First-principles data

r2SCAN+rVV10 gives a surface Mo atom (bonded to 10 Mo, and to Ta and Cl of the adsorbate; level with the adsorbate-free surface's top heavy atom; one of 2 alike) beside the adsorbed product of the step TaCl5 → TaCl4* + Cl* on pristine Mo(110) (adsorbate coverage of 0.89 per nm²) (remark: the product may have lower forms) a shortest bond length Mo-Mo of 2.65 Å, a longest bond length Mo-Mo of 3.17 Å, a bond length Mo-Ta (to the adsorbate) of 2.56 Å and a bond length Mo-Cl (to the adsorbate) of 2.59 Å.